Computed values

r2SCAN gives the (010) surface of HgTl2SnI4 (C2/m) (7.0 Å film) a surface energy σ of 0.19 J m⁻². r2SCAN predicts that AlFeMn (No. 129) (remark: doubtful) has a ΔEf of -0.20 eV per atom. HISS gives a (100)-oriented Ba2Bi2Sn surface (No. 36) (4.7 Å film) a calculated minimum direct band gap of 1.504 eV. HSEsol gives a 2D slab of Bi2Po3 (No. 166) (2 layers) a calculated energy band gap of 0.37 eV. r2SCAN gives a Zr-on-Ta substitution (site 1 of 2) in CTaTi (No. 160) (1 in 8) a lattice parameter a of 6.144 Å, a lattice constant c of 15.06 Å, an average bond length at the dopant site (3 nearest neighbors) of 2.291 Å and a volume change per atom of 1.553 %. LDA gives ClFO6P2Te (No. 143) a hole conductivity effective mass (directional harmonic mean) of 2.664 m_0. r²SCAN+rVV10 predicts that a Ni-on-Ge substitution in zirconium germanate (No. 88) (1 in 4) has a calculated largest spacing between adjacent energy levels near the Fermi level of 2.584 eV and a calculated gap between the highest occupied and lowest unoccupied levels of 0.065 eV. PBEsol+DMFT gives the (100) surface of TiSiO4 (P-421m) (6.6 Å film) a largest screened d-shell local moment in the paramagnetic phase of 0.000 Bohr magnetons and a largest equal-time local magnetic moment of any d shell of 1.183 Bohr magnetons.